Calculated properties

Within r2SCAN+SOC, As substituting for Bi (next to 8 Bi and 4 Ca) in CaLaBi6 (P4/mmm) (1 in 24) (remark: doubtful) is found to have a substitution energy E_sub of -0.05 eV.
A (001) slab of Zr6Ru5Pd (Immm, no. 71) (20.7 Å thin film) was studied in HISS, where its density of states N(E) averaged over approximately E_F ± 0.2 eV equals 0.513 states/eV per atom.
A neutral nitrogen vacancy (V(N)) (site 1 of 2) in Ti4N3 (I4/mmm, no. 139) (simulation box of 35 atoms) was studied in r2SCAN, where its density of states N(E) averaged over approximately E_F ± 0.4 eV equals 0.585 states/eV per atom.
Ir2CoPt (R3m) was studied in HSE06, where its density of states N(E) averaged over approximately E_F ± 0.2 eV equals 0.512 states/eV per atom, its near-E_F spin polarization equals -3.39 % and its largest local spin magnetic moment μ_spin equals 2.264 Bohr magnetons.
Within r2SCAN+SOC, a neutral silicon vacancy (V(Si)) (site 2 of 5) in Zr2Ti6Si7Ge (Cm, no. 8) (simulation box of 32 atoms) is found to have a density of states N(E) averaged over approximately E_F ± 0.4 eV of 0.505 states/eV per atom.
Mg2GaAlIn2O8 (Cm, no. 8) was studied in RS-DDH, where its strong-absorption edge at α = 10 × 10⁴ cm⁻¹ equals 5.685 eV, its 589 nm reflectivity equals 7.651 %, its RI at 589 nm equals 1.765, its 589 nm extinction coefficient equals 0.000, its RI at 193 nm equals 2.001 and its 193 nm extinction coefficient equals 0.264.
A phosphorus substitutional on oxygen (P(O)) (3-fold site) in a sheet of PdSeO3 (1 out of 18) was studied in PBEsol (remark: doubtful), where its IP equals 4.90 eV.
La3NPSb (P21/m) was studied in optPBE-vdW, where its calculated energy gap between occupied and unoccupied states equals 0.000 eV.